formula & symmetry & case & theory & remark & result \\
\hline
AgAl3 & C2/m & started as P-1 & PBE & - & DOS near E_F (about ±0.2 eV) 0.368 states/eV per atom \\
LaCaBi & I4/mmm & - & AM05 & - & DOS near E_F (about ±0.2 eV) 0.854 states/eV per atom \\
rock-salt NbC & Fm-3m & -1.6% biaxial strain in the (001) plane & LDA & - & DOS near E_F (about ±0.2 eV) 0.346 states/eV per atom; average Fermi velocity 8.395 10⁵ m/s; energy difference ΔE with respect to the unstrained lattice 15.36 meV per atom; average in-plane stress (σ_xx + σ_yy)/2 (tensile > 0) -14.59 GPa \\
SrFeNC2 & P4/mmm & - & PBEsol & - & DOS near E_F (about ±0.2 eV) 0.801 states/eV per atom; spin polarization near E_F -47.58 %; highest spin moment of any atom 0.412 μ_B \\
B2 NiMn & Pm-3m & +4.5% shear strain between [001] and [110] & LDA & - & DOS near E_F (about ±0.2 eV) 1.104 states/eV per atom; spin polarization near E_F -31.52 %; highest spin moment of any atom 3.196 μ_B; energy difference ΔE with respect to the unstrained lattice 8.729 meV per atom; τ_shear 5.369 GPa \\
Ir2Ag2AlAs & P4mm & - & LAK & doubtful & DOS near E_F (about ±0.2 eV) 0.146 states/eV per atom \\
BiVO2Se2 & Cmmm & - & PBE & - & DOS near E_F (about ±0.2 eV) 0.547 states/eV per atom; spin polarization near E_F 29.72 %; highest spin moment of any atom 0.654 μ_B \\
CuSnO2 & - & free-standing 2D crystal & PBEsol & doubtful & DOS near E_F (about ±0.2 eV) 0.224 states/eV per atom \\
SrZrNi4P4 & C2/m & - & PBEsol & - & DOS near E_F (about ±0.2 eV) 0.327 states/eV per atom; Voigt–Reuss–Hill shear modulus 89.44 GPa; Hill-averaged Young's modulus 225.2 GPa \\
FeNiB & Ima2 & +2.4% uniaxial strain along [010] & PBEsol & - & DOS near E_F (about ±0.2 eV) 0.806 states/eV per atom; spin polarization near E_F -34.69 %; highest spin moment of any atom 1.873 μ_B; energy difference ΔE with respect to the unstrained lattice 4.619 meV per atom; axial stress under uniaxial loading (tensile positive) 6.880 GPa \\
Hf4CN & I-4m2 & - & r²SCAN & - & DOS near E_F (about ±0.2 eV) 0.355 states/eV per atom \\
HfNbCr2Mo4 & P4/mmm & +2% uniaxial strain along [001], other dimensions held & r²SCAN & doubtful: the average over energy may be far from the value at the Fermi level itself, and can even change the other way & DOS near E_F (about ±0.2 eV) 0.716 states/eV per atom \\
TaNb2CP2 & Cm & - & PBEsol & - & DOS near E_F (about ±0.2 eV) 0.616 states/eV per atom \\
HfZrNbN3 & Imm2 & - & vdW-DF-C09 & - & DOS near E_F (about ±0.2 eV) 0.320 states/eV per atom \\
TiCoCu2Al2 & Amm2 & - & PBE & - & DOS near E_F (about ±0.2 eV) 0.537 states/eV per atom \\
hcp iron & P63/mmc & - & PBEsol & doubtful & DOS near E_F (about ±0.2 eV) 1.180 states/eV per atom; average Fermi velocity 3.690 10⁵ m/s \\
CrNbN2 & R-3m & - & LDA & - & DOS near E_F (about ±0.2 eV) 0.515 states/eV per atom; average Fermi velocity 4.925 10⁵ m/s; spin polarization near E_F 1.31 %; highest spin moment of any atom 1.861 μ_B \\
HfNb3Si4 & Pmmm & - & LDA (VWN) & - & DOS near E_F (about ±0.2 eV) 0.486 states/eV per atom \\
HfZr2N3 & Immm & +2% biaxial strain in the (100) plane & PBEsol & - & DOS near E_F (about ±0.2 eV) 0.325 states/eV per atom; energy difference ΔE with respect to the unstrained lattice 15.14 meV per atom; average in-plane stress (σ_xx + σ_yy)/2 (tensile > 0) 9.898 GPa \\
AuTlSeTe & P3m1 & at 2 GPa & PBE & doubtful & DOS near E_F (about ±0.2 eV) 0.314 states/eV per atom \\
CuIn & Pm-3m & - & PBE & - & DOS near E_F (about ±0.2 eV) 0.408 states/eV per atom; energy difference ΔE with respect to the P4/mmm phase 6.34 meV per atom \\
MgAuBi & P4/nmm & - & r2SCAN+D4+SOC & - & DOS near E_F (about ±0.2 eV) 0.199 states/eV per atom \\
β-WB & Cmcm & +1.5% uniaxial strain along [001] & PW91 & - & DOS near E_F (about ±0.2 eV) 0.394 states/eV per atom; average Fermi velocity 6.656 10⁵ m/s \\
InAlO3 & Pm-3m & at 4 GPa & LDA (VWN) & - & DOS near E_F (about ±0.2 eV) 0.265 states/eV per atom \\